Calculated properties

Crystal & Symmetry & System & Method & Remark & Result \\
\hline
OsSi₂₃O₄₈ & C2/m & - & r2SCAN0 & the magnetic order is undecided & net spin moment 0.0 μ_B/atom \\
ordered In₀.₅Al₀.₅Te & P6₃mc & (0001) slab & r2SCAN & - & surface formation energy 0.0 J/m^2 \\
VSiO(PO₄)₂ & P-1 & - & r2SCAN+U & - & bulk modulus K 27 GPa \\
Sr₂Mg₂Sb₂Te & R-3m & - & HSE06 & - & theoretical bandgap energy 1.7 eV \\
NaScSe₂ & R-3m & - & r2SCAN & - & volumetric mass density 4.10 g cm⁻³; energy relative to competing phases -138 meV atom⁻¹; cohesive energy (E_coh) 4.39 eV/atom \\
SmOCl & P4/nmm & - & r2SCAN & - & high-frequency dielectric constant ε∞ (r2SCAN) 4.06 \\
ZnAlSbTe & Pmn21 & - & r2SCAN+rVV10 & - & cell volume per atom 29 Å3/atom \\
CaGd₂ThS₆ & Pmn2₁ & - & r2SCAN & - & heat of formation -2.3 eV/atom \\
MoOsIrPt & P2/m & (001) slab & RPBE & - & ΔE_N (RPBE) -0.33 eV; ΔE_O (RPBE) 0.32 eV; ΔE_N* − ΔE_O* (RPBE) -0.65 eV \\
CaZrN₂ & R-3m & - & r2SCAN & - & cell volume per atom 13 Å3/atom \\
BaLa₂GeSe₂ & Pmma & (001) slab & r2SCAN+rVV10 & - & H₂O adsorption energy with the functional used in this calculation -0.62 eV \\
BiCuO₂ & C2/c & - & r2SCAN+U+rVV10 & - & volumetric mass density 7.70 g cm⁻³ \\
ZnAl₂O₄ spinel & Fd-3m & - & HSE06 & - & n-type Fermi surface complexity factor Nv*K* from HSE06 1; me* (HSE06, lightest direction) 0.38 mₑ; me* (HSE06, heaviest direction) 0.38 mₑ; assured Nv*K* for electrons (HSE06) 1; assured electron density-of-states effective mass (HSE06) 0.37 mₑ; minimum vertical separation between the two lowest conduction bands near the CBM (HSE06, up to 5 eV) 3.40 eV \\
Mn₂Co₂GeSi & P4mm & - & r2SCAN & - & bulk modulus K 125 GPa \\
Al₃₅NbN₃₆ & P3m1 & neutral N vacancy (V_N), under nitrogen-rich conditions & r2SCAN & - & defect formation energy 3.8 eV \\
Zn₄Sb₂Te₃ & P222₁ & - & HSE06 & - & theoretical Eg (direct) 1.87 eV; theoretical band gap with SOC 1.61 eV \\
In₂TiO₅ & Pnma & - & HSE06 & - & net spin moment 0.0 μ_B/atom \\
ordered Sr₀.₇₅Ca₀.₂₅Bi₃ & P4/mmm & - & r2SCAN+rVV10 & - & net spin moment 0.0 μ_B/atom \\
Hf₃P₂S₂ & Cmmm & (010) slab & RPBE & - & ΔE_N (RPBE) 0.42 eV \\
Ti4Sn2C3 & P-3m1 & (0001) surface & r2SCAN & - & surface formation energy 0.4 J/m^2 \\
Mg3CdS4 & Cmmm & (021) surface & r2SCAN+rVV10 & - & ionization potential (IP) 5.5 eV \\
HfNb₃Ge₄Sb₃Te & P4mm & - & r2SCAN & - & net spin moment 0.0 μ_B/atom \\
FeIr₄ & I4/m & (231) slab & r2SCAN & - & work function φ 5.0 eV \\
Fe5B6 & Cmmm & - & r2SCAN & - & shear modulus μ 163 GPa; modulus of elasticity 399 GPa \\
RbMg2BiTe & Pnma & - & HSE06+D3 & - & net spin moment 0.0 μ_B/atom \\
Ni3GeSe2 & P63/mmc & - & r2SCAN & the magnetic order is undecided & net spin moment 0.1 μ_B/atom \\
HgCd2Se2S & Cmc21 & - & HSE06 & - & theoretical Eg (direct) 1.20 eV \\
Co₄Ge₃As & P-1 & - & r2SCAN & - & shear modulus μ 96 GPa; modulus of elasticity 241 GPa \\
BeB₂ & P-3m1 & (0001) slab & r2SCAN & - & surface formation energy 0.8 J/m^2 \\
ScHf₃Ti₅ & P-62m & - & r2SCAN & - & bulk modulus K 100 GPa \\
Ni₅Zn₃GaAs & P4mm & (001) slab & RPBE & relaxed again to a volume 9% larger than its try's & ΔE_H (RPBE) 0.14 eV \\
Au₇Hg & R-3m & - & r2SCAN & - & heat of formation 0.0 eV/atom \\